Calculated properties

When orthorhombic Ag5Au in Cmmm is calculated with DFT (r2SCAN), the density of states at the Fermi level with spin-orbit coupling is 0.25 per eV per atom.